1. NbC2 in P6/mmm: PBEsol+DMFT maximum dynamically screened moment of a d shell in the paramagnetic state 0.084 μB, largest instantaneous d-shell magnetic moment 1.634 μB, ratio of the quasiparticle effective mass to the band mass 1.048
2. HfTi2Se6 in C2/m, -2.4% biaxial strain in the (001) plane: PBEsol+DMFT maximum dynamically screened moment of a d shell in the paramagnetic state 0.060 μB, largest instantaneous d-shell magnetic moment 1.478 μB, ratio of the quasiparticle effective mass to the band mass 1.112